According to PBE+D3(BJ), monoclinic Hf3S3TeSe2 (C2/m) has a density ρ of 7.128 g/cm^3, a mean nearest-neighbor separation of 2.620 Å, a unit-cell edge length a of 6.367 Å, a b of 11.03 Å, a c lattice constant of 12.18 Å and a β (conventional cell) of 90.05 °. At the r2SCAN level, orthorhombic AlBN2 (Pmc21) shows a density ρ of 3.397 g/cm^3, a mean nearest-neighbor separation of 1.658 Å, an average distance from Al to its 4 nearest neighbors of 1.859 Å and an average distance from B to its 4 nearest neighbors of 1.625 Å.